DFT results

PBEsol on rescaled r2SCAN geometries gives the Mo_Al-N_i pair in Al in Fm-3m (108-site supercell, 4.29 Å apart, sharing 1 host neighbour, N beside 4 Al) (remark: not checked against measurements; takes r2SCAN's k-mesh correction, which is too large for this functional; the interaction reaches far, so further shells and periodic images may matter; may not be converged with the k-mesh) a binding energy (positive if they attract) of 0.153 eV.
PBEsol on rescaled r2SCAN geometries predicts that the F_Cu-O_i pair in Cu in Fm-3m (108-site supercell, 3.26 Å apart, sharing 1 host neighbour, O beside 6 Cu) (remark: not checked against measurements; the interaction reaches far, so further shells and periodic images may matter) has a binding energy (positive if they attract) of 0.035 eV.
rev-vdW-DF2 on r2SCAN+rVV10 geometries predicts that Fe adatom on pristine freestanding monolayer h-BN (remark: the same calculation in r2SCAN+rVV10 missed its lab check) has a binding energy (at its deepest site, against the free atom, positive if bound) of 0.29 eV and an energy relative to the free atom (at the transition state for passing through) of 4.33 eV.
HSE06+rVV10 on r2SCAN+rVV10 geometries predicts that individual Ru atom on a free-standing 1H-MoS2 monolayer in which O occupies one S site of the upper S plane (remark: the same calculation in r2SCAN+rVV10 missed its lab check) has a binding energy (at its deepest site, against the free atom, positive if bound) of 2.49 eV, an energy relative to the free atom (at the transition state for passing through) of 0.33 eV, an energy relative to an adatom on the pristine sheet (at its deepest site) of 0.00 eV and an energy relative to an adatom on the pristine sheet (at the transition state for passing through) of 2.82 eV.
r2SCAN+rVV10 gives Ca single atom on pristine 1T-phase PtSe2 monolayer, free-standing (remark: this method missed its lab check) a binding energy (at its deepest site, against the free atom, positive if bound) of 2.90 eV and an energy relative to bulk Ca (at its deepest site) of -0.66 eV.
HSE06+rVV10 on r2SCAN+rVV10 geometries predicts that one Ag atom on free-standing monolayer 1H-MoSe2 with two Se vacancies, one in each face and as close as they can be (remark: the same calculation in r2SCAN+rVV10 missed its lab check) has a binding energy (at its deepest site, against the free atom, positive if bound) of 2.56 eV, an energy relative to the free atom (at the transition state for passing through) of -0.31 eV, an energy relative to an adatom on the pristine sheet (at its deepest site) of -1.83 eV and an energy relative to an adatom on the pristine sheet (at the transition state for passing through) of 0.42 eV.
rev-vdW-DF2 on r2SCAN+rVV10 geometries gives one Al atom on free-standing monolayer 1H-MoS2 with a vacancy of one Mo and three of its S neighbours (cut from the upper face) (remark: the same calculation in r2SCAN+rVV10 missed its lab check) a binding energy (at its deepest site, against the free atom, positive if bound) of 4.28 eV and an energy relative to an adatom on the pristine sheet (at its deepest site) of -2.79 eV.
HSE06+rVV10 on r2SCAN+rVV10 geometries gives single bismuth atom on free-standing graphene with a four-atom vacancy centred on one C with its three neighbours, its 6 edge atoms each bonded to one H (remark: the same calculation in r2SCAN+rVV10 missed its lab check; may not be converged) a binding energy (at its deepest site, against the free atom, positive if bound) of 0.52 eV, an energy relative to the free atom (at the transition state for passing through) of 0.86 eV, an energy relative to an adatom on the pristine sheet (at its deepest site) of -0.32 eV and an energy relative to an adatom on the pristine sheet (at the transition state for passing through) of 1.06 eV.
RPBE on rescaled r2SCAN geometries predicts that the Cu_Ir-C_i pair in Ir in Fm-3m (108-site supercell, 2.04 Å apart, sharing 4 host neighbours, C beside 5 Ir) (remark: not checked against measurements) has a binding energy (positive if they attract) of 0.342 eV.
RPBE on r2SCAN+rVV10 geometries gives lone nickel adatom on suspended monolayer 1H-WS2 with one W and three of its coordinating S atoms missing, cut from the upper surface (remark: the same calculation in r2SCAN+rVV10 missed its lab check) a binding energy (at its deepest site, against the free atom, positive if bound) of 4.65 eV, an energy relative to the free atom (at the transition state for passing through) of -4.62 eV, an energy relative to an adatom on the pristine sheet (at its deepest site) of -2.28 eV and an energy relative to an adatom on the pristine sheet (at the transition state for passing through) of -2.24 eV.
HSE06+rVV10 on r2SCAN+rVV10 geometries predicts that one V atom on free-standing monolayer 1H-MoS2 with O substituting both S atoms of one column (remark: the same calculation in r2SCAN+rVV10 missed its lab check; a lower state that displaces an atom of the sheet isn't counted) has a binding energy (at its deepest site, against the free atom, positive if bound) of 2.48 eV and an energy relative to an adatom on the pristine sheet (at its deepest site) of -0.47 eV.
RPBE on rev-vdW-DF2 geometries gives one Zn atom on a substrate-free 1H-NbS2 single layer with an isolated S vacancy in the upper atomic plane of S (remark: the same calculation in r2SCAN+rVV10 missed its lab check) a binding energy (at its deepest site, against the free atom, positive if bound) of 0.66 eV, an energy relative to the free atom (at the transition state for passing through) of 1.97 eV, an energy relative to an adatom on the pristine sheet (at its deepest site) of -0.04 eV and an energy relative to an adatom on the pristine sheet (at the transition state for passing through) of 2.59 eV.
rev-vdW-DF2 on r2SCAN+rVV10 geometries predicts that one Rh atom on free-standing monolayer 1H-MoS2 with two neighbouring empty S columns (remark: the same calculation in r2SCAN+rVV10 missed its lab check) has a binding energy (at its deepest site, against the free atom, positive if bound) of 5.17 eV, an energy relative to the free atom (at the transition state for passing through) of -3.70 eV, an energy relative to an adatom on the pristine sheet (at its deepest site) of -1.88 eV and an energy relative to an adatom on the pristine sheet (at the transition state for passing through) of -0.41 eV.
rev-vdW-DF2 on r2SCAN+rVV10 geometries gives one Ga atom on free-standing pristine monolayer 1H-WSe2 (remark: the same calculation in r2SCAN+rVV10 missed its lab check) a binding energy (at its deepest site, against the free atom, positive if bound) of 0.76 eV and an energy relative to the free atom (at the transition state for passing through) of 2.96 eV.
HSE06+rVV10 on r2SCAN+rVV10 geometries gives Cd adatom on pristine freestanding monolayer h-BN (remark: the same calculation in r2SCAN+rVV10 missed its lab check) a binding energy (at its deepest site, against the free atom, positive if bound) of 0.16 eV and an energy relative to the free atom (at the transition state for passing through) of 10.74 eV.
HSE06+rVV10 on r2SCAN+rVV10 geometries predicts that single Sb atom on freestanding GaSe monolayer with one Se vacancy in the top Se layer (remark: the same calculation in r2SCAN+rVV10 missed its lab check; may not be converged) has a binding energy (at its deepest site, against the free atom, positive if bound) of 3.55 eV, an energy relative to the free atom (at the transition state for passing through) of 0.38 eV, an energy relative to an adatom on the pristine sheet (at its deepest site) of -3.30 eV and an energy relative to an adatom on the pristine sheet (at the transition state for passing through) of 0.63 eV.